crystal, symmetry, method, energy of formation [eV per atom]
Os4AlSi3, I4/mmm, DFT (r2SCAN), -0.41
BaSr4O5, I4/m, DFT (r2SCAN), -2.91
ReSiB2P3, P63mc, DFT (r2SCAN), -0.37
ZrBe4Al8, I4/mmm, DFT (r2SCAN), 0.00